Computed values

| formula | space group | system | theory | maximum local spin moment [Bohr magnetons] |
|---|---|---|---|---|
| PbTiBa2O6 | P4mm | neutral barium vacancy, calculated in a cell of 30 atoms | DFT-r2SCAN | 0.620 |
| NiP2SnSe6 | C2 | - | rev-vdW-DF2 | 1.014 |